Formula & Symmetry & Case & measured & Theory & Remark & Result \\
\hline
HfTiO4 & P21/c & - & - & PBE & - & conduction-band effective mass 1.06 m0 \\
molybdenum trioxide-II & #11 & - & MoO3 (Pnma): formation enthalpy = -760 kJ/mol, or -1.97 eV/atom & LDA & - & ΔH_f -2.34 eV/atom \\
TiO2 & P3221 & +1.6% biaxial strain in the (0001) plane, other dimensions held & - & PBE & - & energy relative to the unstrained structure 4.602 meV per atom; mean in-plane stress σ_∥ (positive = tensile) 2.487 GPa \\
Fe5NiO8 & #166 & biaxially strained by +0.5% in the (0001) plane & - & PBE & not the ground state; doubtful & density of electronic states g(E) within roughly 0.4 eV on either side of the Fermi level 1.101 states/eV per atom; energy relative to the unstrained structure 4.547 meV per atom \\